Computed values

TiNi15Ge4 (P4/mmm) by DFT-r2SCAN → ρλ figure of merit along the worst transport axis 36.6 ×10⁻¹⁶ Ω m²
Ag₂CuSb (P4/mmm, tetragonal) by DFT-r2SCAN → ρλ figure of merit along the worst transport axis 11.5 ×10⁻¹⁶ Ω m²
Th₂Au₃Ga (Pmm2, orthorhombic) by DFT-r2SCAN → ρλ figure of merit along the worst transport axis 29.0 ×10⁻¹⁶ Ω m², spin polarisation of the current -9 %
Ti₂Ni₃Zn (P3̄m1, trigonal) by DFT-r2SCAN → ρλ figure of merit along the worst transport axis 16.9 ×10⁻¹⁶ Ω m²
TiTaSe4 (P2/m) by r²SCAN+rVV10 → ρλ figure of merit along the worst transport axis 205 ×10⁻¹⁶ Ω m²
Au₆Sn₂Bi (C2/c, monoclinic) by DFT-r2SCAN → ρλ figure of merit along the worst transport axis 22.8 ×10⁻¹⁶ Ω m²
AcRh₂Si (Cmcm, orthorhombic) by DFT-r2SCAN → ρλ figure of merit along the worst transport axis 33.0 ×10⁻¹⁶ Ω m²
Sc₃Ag (Imma, orthorhombic) by DFT-r2SCAN → ρλ figure of merit along the worst transport axis 79.9 ×10⁻¹⁶ Ω m²
YAg3Al2 (Cmcm) by DFT-r2SCAN → ρλ figure of merit along the worst transport axis 17.4 ×10⁻¹⁶ Ω m²
Pt₂AuIn₂ (Immm, orthorhombic) by DFT-r2SCAN → ρλ figure of merit along the worst transport axis 13.2 ×10⁻¹⁶ Ω m²
Ba₂Al₂Si₃ (C2/m, monoclinic) by DFT-r2SCAN → ρλ figure of merit along the worst transport axis 106 ×10⁻¹⁶ Ω m²
LaYIn4 (Imm2) by DFT-r2SCAN → ρλ figure of merit along the worst transport axis 27.6 ×10⁻¹⁶ Ω m², spin polarisation of the current 11 %